Calculated properties

Formula	Symmetry	Case	Theory	Result
monoclinic Ti<sub>5</sub>Ta<sub>3</sub>C<sub>4</sub>	#8	nitrogen incorporated on the carbon sublattice (N<sub>C</sub>) (next to 2 Ta and 4 Ti), 1 in 8	r2SCAN+SOC	density of states N(E) averaged over approximately E<sub>F</sub> ± 0.4 eV 0.611 states/eV per atom
tetragonal TiAuAl<sub>2</sub>	#123	neutral titanium vacancy (V<sub>Ti</sub>), 32-atom cell	r2SCAN+SOC	density of states N(E) averaged over approximately E<sub>F</sub> ± 0.4 eV 0.458 states/eV per atom
monoclinic Sn<sub>2</sub>Ge<sub>5</sub>	#8	boron incorporated on the germanium sublattice (B<sub>Ge</sub>) (site 3 of 10), 1 in 30	r2SCAN	density of states N(E) averaged over approximately E<sub>F</sub> ± 0.4 eV 0.094 states/eV per atom
rhombohedral Mg<sub>2</sub>Pt<sub>3</sub>Ga<sub>2</sub>	#166	-	PBEsol	density of states N(E) averaged over approximately E<sub>F</sub> ± 0.4 eV 0.233 states/eV per atom
tetragonal LaNi<sub>4</sub>Zn<sub>2</sub>	#139	neutral antisite nickel on the zinc sublattice (Ni<sub>Zn</sub>), 28-atom cell	r2SCAN	density of states N(E) averaged over approximately E<sub>F</sub> ± 0.4 eV 0.890 states/eV per atom
2H-NbS2	P63/mmc	W substituting for Nb, 1 in 8	rev-vdW-DF2	density of states N(E) averaged over approximately E<sub>F</sub> ± 0.4 eV 0.653 states/eV per atom
tetragonal BaSr<sub>2</sub>Ca<sub>3</sub>	#123	neutral nitrogen interstitial (N<sub>i</sub>), 24-atom cell	HSEsol	density of states N(E) averaged over approximately E<sub>F</sub> ± 0.4 eV 1.059 states/eV per atom
Au3Cu	Pm-3m	Cr substituting for Au, 8.33% Cr	LDA	density of states N(E) averaged over approximately E<sub>F</sub> ± 0.4 eV 0.313 states/eV per atom; spin polarization P close to the Fermi level 7.76 %; total spin magnetic moment of the cell 4.098 μB; highest spin moment of any atom 3.463 μB
orthorhombic NiBiTe	#31	cobalt incorporated on the nickel sublattice (Co<sub>Ni</sub>), 1 in 8	r2SCAN+rVV10	density of states N(E) averaged over approximately E<sub>F</sub> ± 0.4 eV 0.516 states/eV per atom
tetragonal La<sub>2</sub>Ag<sub>3</sub>InAl<sub>4</sub>	#115	neutral silver vacancy (V<sub>Ag</sub>) (5-fold site), 30-atom cell	LDA	density of states N(E) averaged over approximately E<sub>F</sub> ± 0.4 eV 0.499 states/eV per atom
tetragonal TaWN	#129	-	PBEsol	density of states N(E) averaged over approximately E<sub>F</sub> ± 0.4 eV 0.237 states/eV per atom
Hf4Zr2CN5	C2/m	-	PBEsol	density of states N(E) averaged over approximately E<sub>F</sub> ± 0.4 eV 0.267 states/eV per atom; polycrystalline shear modulus in the Voigt-Reuss-Hill approximation 176.0 GPa; Young's modulus (Voigt–Reuss–Hill average) 434.3 GPa; VRH Poisson's ratio 0.234; longitudinal wave velocity of the polycrystalline aggregate 6.614 km/s; isotropic aggregate V<sub>S</sub> 3.897 km/s
SrRh6Sb3As	P-6m2	Ni substituting for Rh (11-fold site), 1 in 18	HSE06	density of states N(E) averaged over approximately E<sub>F</sub> ± 0.4 eV 0.347 states/eV per atom
orthorhombic HfRhAs	#62	silicon incorporated on the arsenic sublattice (Si<sub>As</sub>), 1 in 8	PBEsol	density of states N(E) averaged over approximately E<sub>F</sub> ± 0.4 eV 0.357 states/eV per atom
trigonal HfZr<sub>4</sub>TiN<sub>6</sub>	#156	neutral nitrogen vacancy (V<sub>N</sub>) (site 6 of 6), 36-atom cell	MS0	density of states N(E) averaged over approximately E<sub>F</sub> ± 0.4 eV 0.344 states/eV per atom
layered perovskite Sr<sub>2</sub>VO<sub>4</sub>	-	sodium incorporated on the strontium sublattice (Na<sub>Sr</sub>), 1 in 10	HSE06	density of states N(E) averaged over approximately E<sub>F</sub> ± 0.4 eV 0.092 states/eV per atom; spin polarization P close to the Fermi level 100 %; total spin magnetic moment of the cell 4 μB; highest spin moment of any atom 0.755 μB
cubic Y<sub>6</sub>In<sub>2</sub>O	#225	neutral indium vacancy (V<sub>In</sub>), 36-atom cell	HSE06	density of states N(E) averaged over approximately E<sub>F</sub> ± 0.4 eV 0.783 states/eV per atom
cubic Mo<sub>3</sub>Al<sub>2</sub>C	#213	-	SCAN+rVV10	density of states N(E) averaged over approximately E<sub>F</sub> ± 0.4 eV 0.625 states/eV per atom
NbW3SSe7	Pm	neutral W vacancy (site 3 of 3), 24-atom cell	r2SCAN+rVV10	density of states N(E) averaged over approximately E<sub>F</sub> ± 0.4 eV 0.396 states/eV per atom
rhombohedral La<sub>8</sub>Ir<sub>3</sub>	#148	-	PBEsol	density of states N(E) averaged over approximately E<sub>F</sub> ± 0.4 eV 1.118 states/eV per atom
trigonal Y<sub>3</sub>ZnGa<sub>2</sub>	#164	-	HSE06	density of states N(E) averaged over approximately E<sub>F</sub> ± 0.4 eV 0.422 states/eV per atom
Hf3Ti5N8	R-3m	-	r2SCAN+D3(BJ)	density of states N(E) averaged over approximately E<sub>F</sub> ± 0.4 eV 0.371 states/eV per atom
monoclinic MoRuRhCo	#6	neutral molybdenum vacancy (V<sub>Mo</sub>) (site 2 of 2), 32-atom cell	r2SCAN	density of states N(E) averaged over approximately E<sub>F</sub> ± 0.4 eV 0.772 states/eV per atom; spin polarization P close to the Fermi level -12.83 %; total spin magnetic moment of the cell 11.03 μB; highest spin moment of any atom 1.781 μB
triclinic Y<sub>6</sub>SbP<sub>2</sub>Se<sub>3</sub>	#2	sulfur incorporated on the phosphorus sublattice (S<sub>P</sub>), 1 in 6	optB88-vdW	density of states N(E) averaged over approximately E<sub>F</sub> ± 0.4 eV 0.350 states/eV per atom
tetragonal La<sub>5</sub>GaAl<sub>2</sub>	#140	neutral aluminum vacancy (V<sub>Al</sub>), 32-atom cell	r2SCAN+SOC	density of states N(E) averaged over approximately E<sub>F</sub> ± 0.4 eV 1.024 states/eV per atom
tetragonal Pd<sub>5</sub>AuIn<sub>2</sub>	#139	neutral gold vacancy (V<sub>Au</sub>), 32-atom cell	MGGAC	density of states N(E) averaged over approximately E<sub>F</sub> ± 0.4 eV 0.454 states/eV per atom
MoW3Si4Ge4	Immm	-	r2SCAN	density of states N(E) averaged over approximately E<sub>F</sub> ± 0.4 eV 0.153 states/eV per atom; alloy formation enthalpy from the Cmmm parent compounds MoSiGe and WSiGe 0.132 meV per atom
4Hb-tantalum disulphide	-	-	HSE06+D3(BJ)	density of states N(E) averaged over approximately E<sub>F</sub> ± 0.4 eV 0.405 states/eV per atom
hexagonal Ba<sub>5</sub>Al<sub>6</sub>	#187	-	r2SCAN	density of states N(E) averaged over approximately E<sub>F</sub> ± 0.4 eV 0.639 states/eV per atom
monoclinic Hf<sub>3</sub>Cu<sub>2</sub>Al<sub>7</sub>	#12	manganese incorporated on the copper sublattice (Mn<sub>Cu</sub>), 1 in 6	r2SCAN+rVV10	density of states N(E) averaged over approximately E<sub>F</sub> ± 0.4 eV 0.318 states/eV per atom
La4Ni3Pb4	R3	neutral Ni-on-Pb antisite (7-fold site), 33-atom cell	LDA	density of states N(E) averaged over approximately E<sub>F</sub> ± 0.4 eV 0.778 states/eV per atom
Fe11Co	P-6m2	Ga substituting for Fe (site 1 of 6), 9.09% Ga	PBEsol	density of states N(E) averaged over approximately E<sub>F</sub> ± 0.4 eV 1.311 states/eV per atom; spin polarization P close to the Fermi level 1.37 %; highest spin moment of any atom 0.840 μB